## MgCuSn₂P₄ [I-4]
r²SCAN results
bulk resistivity times mean free path along the axis where the product is largest: 25.1 ×10⁻¹⁶ Ω m²

## EuMnOTe₂ [C2/m]
r²SCAN results
net spin moment: 2.03 μ_B/atom

## RbSb(PO₄)₂ [P-3]
r2SCAN + SOC results
electronic band gap at the r2SCAN+SOC level: 4.09 eV

## BaAg₂Al₄ [Cmmm]
r²SCAN results
R at λ = 450 nm: 68 %
R at λ = 550 nm: 69 %
R at λ = 633 nm: 70 %
R at λ = 650 nm: 70 %

## Ba2Pt3InGa4 [P-4m2]
r²SCAN results
density of electronic states at εF: 0.58 per eV per atom

## Rb₆Mn₃Cl₁₄ [P3]
HSE results
max abs(m) in Mn atomic spheres: 4.32 Bohr magnetons

## BeSnAsP [Cc]
r²SCAN results
K/μ: 1.44
speed of sound (longitudinal): 5.53 km/s
shear wave velocity: 3.32 km/s
mean sound speed: 3.67 km/s
θ_Debye: 396 K
minimum lattice thermal conductivity: 0.89 W/mK

## Mg₂FeRh₄Sn [P4/mmm]
HSE results
calculated bandgap: 0.00 eV